Computed values

At the rev-vdW-DF2 level, an ordered monolayer of the carboxylic acid C11H5F17O2 (R-COOH → RCOO* + ½ H2, R = 1H,1H,2H,2H-perfluorodecyl) on pristine Al(111) (2.42 molecules per nm², 1 per cell) (remark: not checked against measurements; a thicker slab binds a little more weakly) shows a ΔE_rxn per molecule (vs uncoated surface + gas, negative if favourable) of -2.37 eV and an energy change per unit area on reaction of the gas with the uncoated surface (negative if energy is released) of -5.7 eV/nm².
According to r2SCAN+rVV10 on rev-vdW-DF2 geometries, an ordered monolayer of the carboxylic acid C9H18O2 (R-COOH → RCOO* + H*, R = octyl, H* on a surface anion) on bare GaN(10-10) (3.04 molecules per nm², 1 per cell) (remark: not checked against measurements) has a ΔE_rxn per molecule (vs uncoated surface + gas, negative if favourable) of -4.27 eV.
According to BEEF-vdW on rev-vdW-DF2 geometries, an ordered monolayer of the alcohol C18H38O (R-OH → RO* + ½ H2, R = octadecyl) on bare Rh(111) (4.02 molecules per nm², 1 per cell) (remark: not checked against measurements) has a ΔE_rxn per molecule (vs uncoated surface + gas, negative if favourable) of -1.25 eV and a substrate workfunction (WF) before SAM deposition of 5.35 eV.
At the r2SCAN+rVV10 on rev-vdW-DF2 geometries level, an ordered monolayer of the phosphonic acid C6H7O3P (R-PO(OH)2 → RPO3H* + ½ H2, R = phenyl) on pristine Pt(111) (3.75 molecules per nm², 1 per cell) (remark: not checked against measurements) shows a ΔE_rxn per molecule (vs uncoated surface + gas, negative if favourable) of -1.37 eV and a substrate workfunction (WF) before SAM deposition of 5.85 eV.